DFT results

When a C-on-Si antisite defect complexed with a vacancy on the Si sublattice in 4H-SiC (4H polytype, charge -1, spin 3/2, on the hexagonal site of Si and the quasi-cubic site of Si, about Cs symmetry, nucleus: C with 3 Si at 1.82 to 1.84 Å, 3.41 Å from the atom with the most spin, mean of 2 alike) is calculated with HSE06 hybrid DFT, the isotropic ¹³C hyperfine coupling constant is 42.4 MHz, the b(¹³C) (where A∥ = a + 2b) is 16.4 MHz, the Voronoi spin population of the atom is 0.567 electrons, the N_s↑ − N_s↓ in the atom's PAW sphere is 0.027 electrons and the p-projected spin magnetization within the atom's PAW sphere is 0.284 electrons.